At the r2SCAN level, a (1 1 1)-oriented surface of B33 ZrPd shows a specific surface energy of 1.60 J/m^2.
According to r2SCAN, the (01-13) surface of Nd2TeS2 [P-3m1] has a specific surface energy of 0.60 J/m^2.
According to r2SCAN, a (1 1 3)-oriented surface of orthorhombic B2 Hf1 Mo1 [Amm2] has a specific surface energy of 3.27 J/m^2.
According to r2SCAN, a (1 0 3)-oriented surface of tetragonal Al1 V2 [I4/mmm] has a specific surface energy of 2.22 J/m^2.
According to r2SCAN, a (1 1 1)-oriented surface of cubic B1 Ir3 Sc1 [Pm-3m] has a specific surface energy of 2.20 J/m^2.
According to r2SCAN, a (20-21)-oriented surface of hexagonal Pd1 Si3 Y2 [P6/mmm] has a specific surface energy of 1.27 J/m^2.
At the r2SCAN level, a (11-20)-oriented surface of rhombohedral Li1 Nd1 S1 Se1 [R3m] shows a specific surface energy of 0.80 J/m^2.
At the r2SCAN level, the (001) surface of Ti2NbAl [I4/mmm] shows a specific surface energy of 2.00 J/m^2.
At the r2SCAN level, a (2 2 1)-oriented surface of cubic Ir3 W1 [Pm-3m] shows a specific surface energy of 2.93 J/m^2.
According to r2SCAN, a (1 1 1)-oriented surface of tetragonal Cd2 Tl1 Zr1 [P4/mmm] has a specific surface energy of 1.10 J/m^2.
At the r2SCAN level, a (1 0 0)-oriented surface of cubic B1 In1 La3 [Pm-3m] shows a specific surface energy of 0.72 J/m^2.
According to r2SCAN, a (11-20)-oriented surface of trigonal Al2 Pd2 Zn1 [P-3m1] has a specific surface energy of 1.37 J/m^2.
At the r2SCAN level, a (1 0 1)-oriented surface of orthorhombic C2 Mo1 Y1 [Pnma] shows a specific surface energy of 1.64 J/m^2.
At the r2SCAN level, a (0 1 0)-oriented surface of orthorhombic B1 Nb1 Ni1 [Cmcm] (nonmagnetic calculation) shows a specific surface energy of 2.96 J/m^2.
At the r2SCAN level, the (101) surface of tetragonal Mo2B [I4/mcm] shows a specific surface energy of 3.20 J/m^2.
At the r2SCAN level, a (1 1 1)-oriented surface of orthorhombic B2 Mo1 Nb1 [Amm2] shows a specific surface energy of 2.84 J/m^2.